Computed values

compound	symmetry	theory	remark	energy of mixing from Zr2NiPtGe2 and Hf2NiPtGe2 in the P-4m2 structure [meV/atom]
Hf4Zr2Ni3Pt3Ge6	Pmm2	PBE0	doubtful: it includes the strain energy of another functional's geometry	-1.981